First-principles data

When Nb6WRh [I4/mmm] is calculated with HSE06, the DOS within ~0.4 eV of E$_F$ is 0.577 states/eV per atom.

We ran PBEsol on the neutral Si$_{\mathrm{i}}$ defect in Sc$_2$Pt$_3$CuSi$_4$ [P$\bar{4}$m2, no. 115] (40-atom cell) and found that its DOS within ~0.4 eV of E$_F$ is 0.353 states/eV per atom.